Calculated properties

Within PBE+D3(BJ), AuInCl₄ (C2/m, no. 12) (under 1 GPa) (remark: doubtful) is found to have a change in cell volume of -5.488 %.

Within r²SCAN, Sn₃Si₅C₄Ge₄ (P3m1, no. 156) (under 10 GPa) is found to have a change in cell volume of -8.187 %.

ordered Hf₀.₅Ti₀.₅O (R3̄m, no. 166) (under 15 GPa) was studied in PBEsol, where its change in cell volume equals -5.599 %.

HfWCN (R3m, no. 160) (under 15 GPa) was studied in PBE, where its change in cell volume equals -4.460 %.

Within PBE+D3(BJ), WAsI (P6̄m2, no. 187) (under 2 GPa) is found to have a change in cell volume of -2.308 %.

Within PBEsol, Mn2Fe2CoNi3 (P4mm) (at 5 GPa) is found to have a change in cell volume of -2.103 %.

Within PBE, ordered GeS₀.₂Te₀.₈ (I4/mmm, no. 139) (under 2 GPa) is found to have a change in cell volume of -3.764 %.

Within r²SCAN, Ag₂CuSn (P3m1, no. 156) (under 8 GPa) is found to have a change in cell volume of -7.576 %.

MoSi2-type TaNi₂ (under 15 GPa) was studied in PBEsol, where its change in cell volume equals -5.470 %.

Within PBEsol, HfTiO4 (I-4m2) (at 6 GPa) is found to have a change in cell volume of -3.004 %.

Li₂AgNbO₄ (P6̄m2, no. 187) (under 4 GPa) was studied in PBEsol, where its change in cell volume equals -5.903 %.

Within PBE, Ga₂AlP₃ (I4̄m2, no. 119) (under 2 GPa) is found to have a change in cell volume of -2.379 %.

Within LDA, Sn6C5Ge (P3m1) (at 2 GPa) is found to have a change in cell volume of -1.650 %.

Within PBEsol, AlBN₂ (R3m, no. 160) (under 5 GPa) is found to have a change in cell volume of -1.902 %.

Within PBEsol, Cr₂MoO₉ (P4/mmm, no. 123) (under 5 GPa) is found to have a change in cell volume of -2.212 %.

Within PBE, Rh₃Cu₃Al₂ (R3̄m, no. 166) (under 8 GPa) is found to have a change in cell volume of -4.702 %.